Calculated properties

## GaZn2Zr2 [Cmmm]
r2SCAN meta-GGA results
elastic constant (C11): 206 GPa
elastic constant (C12): 68.9 GPa
elastic constant (C13): 86.7 GPa
elastic constant (C22): 205 GPa
elastic constant (C23): 78.0 GPa
elastic constant (C33): 162 GPa

## SrNb5Se8 [C2/m]
r2SCAN meta-GGA results
elastic constant (C11): 149 GPa
elastic constant (C12): 41.3 GPa
elastic constant (C13): 66.0 GPa
elastic constant (C22): 169 GPa
elastic constant (C23): 48.4 GPa
elastic constant (C33): 143 GPa

## IrScGe [Pnma]
r2SCAN meta-GGA results
elastic constant (C11): 238 GPa
elastic constant (C12): 82.6 GPa
elastic constant (C13): 125 GPa
elastic constant (C22): 269 GPa
elastic constant (C23): 160 GPa
elastic constant (C33): 281 GPa

## Na2MnS2O8 [C2/c]
r²SCAN+U results
elastic constant (C44): 27.4 GPa
elastic constant (C55): 24.2 GPa
elastic constant (C66): 36.4 GPa
elastic constant (C15): 12.5 GPa
elastic constant (C25): 3.6 GPa
elastic constant (C35): 10.5 GPa

## Al2AgMg3Y3 [P-62m]
r2SCAN meta-GGA results
elastic constant (C11): 104 GPa
elastic constant (C12): 32.0 GPa
elastic constant (C13): 47.3 GPa
elastic constant (C33): 91.6 GPa
elastic constant (C44): 58.7 GPa

## NbS3-I [P-1]
r²SCAN+rVV10 results
elastic constant (C45): -0.2 GPa
elastic constant (C46): 1.5 GPa
elastic constant (C56): 0.1 GPa

## Ca3Mn2W2O12 [P1]
r²SCAN+U results
elastic constant (C44): 90.2 GPa
elastic constant (C55): 78.3 GPa
elastic constant (C66): 73.7 GPa
elastic constant (C14): 7.1 GPa
elastic constant (C15): -6.6 GPa
elastic constant (C16): -24.8 GPa

## Co2NiAgF8 [Cmmm]
r²SCAN+U results
remark: elastically unstable
elastic constant (C11): 202 GPa
elastic constant (C12): 30.4 GPa
elastic constant (C13): 102 GPa
elastic constant (C22): 200 GPa
elastic constant (C23): 83.6 GPa
elastic constant (C33): 190 GPa